DFT results

wurtzite-structure AlN containing 8.33 at.% lithium and 8.33 at.% phosphorus relative to total cations, relaxed lattice parameters and positions (zero stress), one Al₄₀Li₄P₄N₄₈ SQS, no configurational averaging; r²SCAN+rVV10 (remark: this method missed its lab check); εxx^∞ (x ⊥ c) 4.31; high-frequency relative permittivity ε∞ along c 4.54
wurtzite GaN alloyed with Sc at 33.3% of the cation sites, (0001) film, biaxial strain ε = +3%, one quasi-random cation arrangement in a Ga₃₂Sc₁₆N₄₈ cell; PBEsol (remark: the same calculation in r2SCAN+rVV10 missed its lab check); εxx^∞ (x ⊥ c) 6.43; high-frequency relative permittivity ε∞ along c 6.67
wurtzite Al0.67Sc0.33N with As on 4.17% of the anion sites, stress-free, one quasi-random Al32Sc16N46As2 cell; LDA (remark: the same calculation in r2SCAN+rVV10 missed its lab check); εxx^∞ (x ⊥ c) 5.66; high-frequency relative permittivity ε∞ along c 6.16
wurtzite GaN with Mg on 37.5% of the cation sites and W on 12.5% of the cation sites, stress-free, one quasi-random Ga24Mg18W6N48 cell; r2SCAN (remark: the same calculation in r2SCAN+rVV10 missed its lab check; the gap is narrow, which makes responses unsure); εxx^∞ (x ⊥ c) 6.10; high-frequency relative permittivity ε∞ along c 6.50